Computed values

* Na5PS4Br2 in Amm2, no. 38: HSE06 calculated bandgap 3.86 eV